Computed values

At the r2SCAN ΔSCF level, an N atom (bonded to 5 Ti at 2.06 to 2.15 Å; 2.5 Å from the defect's centre; 2.1 Å into the electrode from the electrode's outer plane) at Al on Ti's site (0.4 Å outside the electrode's outer plane) in a stack of HfO2 (monoclinic, (010) orientation) between TiN(001) electrode layers (remark: atoms' shifts narrowly missed their lab check; one small model of the interface; the stack has a lower, rebuilt form) shows a core-level N 1s binding-energy shift (relative to the same atom without the defect) of -0.31 eV.
According to HSE06 hybrid DFT, the Ca_Ga-F_N associate in wurtzite gallium(III) nitride (charge 0, spin 1/2, about C1 symmetry, nucleus: Ca with 1 F at 2.18 Å and 3 N at 2.21 to 2.24 Å, part of the defect, 3.12 Å from the atom with the most spin) (remark: this charge is never the stable one; the isotropic part lacks core polarization) has a principal ⁴³Ca hyperfine value (smallest in size) of -21.9 MHz, a principal ⁴³Ca hyperfine value (middle in size) of -22.0 MHz and a principal ⁴³Ca hyperfine value (largest in size) of -31.5 MHz.
At the r2SCAN meta-GGA level, Ni on Al's site in zinc-blende AlAs (F-43m) (neutral, 3 unpaired electrons) shows a displacement of Ni from the lattice site of 0.01 Å.
According to PBEsol on HSE06 geometries, W on Zr's site in monoclinic ZrO2 (P21/c) (charge 0, spin 1, about C1 symmetry, nucleus: Zr with 7 O at 2.06 to 2.26 Å, 3.45 Å from the atom with the most spin) (remark: hardly checked against measurements for such a metal; the isotropic part lacks core polarization) has an axial ⁹¹Zr hyperfine coupling b (A∥ = a + 2b) of -0.39 MHz.